DFT results

## polar orthorhombic (Pca21) Hf0.5Zr0.5O2 with In on 12.5% of the cation sites and Nb on 12.5% of the cation sites, stress-free, one quasi-random Hf12Zr12In4Nb4O64 cell, uniform polarization reversal with oxygen crossing the cation planes, through Pbcm
r2SCAN results
remark: not checked against measurements
energy barrier for polarization reversal: 143.5 meV per formula unit
ΔE between final and initial polarization states, E_final − E_initial, with dopants kept on their original sites: 2.9 meV per formula unit
spontaneous polarization P_s (half the switched charge along c): 69.9 μC/cm²

## ZrO2, polar orthorhombic Pca21 structure, O sublattice 6.25% vacant with no charge compensation, homogeneous switching, Pca2_1 → Pbcm → Pca2_1 with O crossing the cation planes, stress-free Zr32O60 cell
PBEsol results
remark: not checked against measurements
energy barrier for polarization reversal: 84.9 meV per formula unit
ΔE between final and initial polarization states, E_final − E_initial, with dopants kept on their original sites: 3.5 meV per formula unit
spontaneous polarization P_s (half the switched charge along c): 61.7 μC/cm²

## polar Pca2₁ phase of ZrO2 with 3.12 cat.% Y and 3.12 cat.% Ta, stress-free, one Zr30YTaO64 SQS, homogeneous ferroelectric reversal, oxygen shifting across the cation planes via the Pbcm phase
LDA results
remark: not checked against measurements
energy barrier for polarization reversal: 131.4 meV per formula unit
ΔE between final and initial polarization states, E_final − E_initial, with dopants kept on their original sites: 0.0 meV per formula unit
spontaneous polarization P_s (half the switched charge along c): 66.3 μC/cm²

## wurtzite GaN co-doped with Zn (16.7% of cation sites) and Si (16.7% of cation sites), fully relaxed, one Ga32Zn8Si8N48 SQS, lowest unconstrained polarization switching pathway found for 48 f.u.
PBEsol results
remark: not checked against measurements
energy barrier for polarization reversal: 106.8 meV per formula unit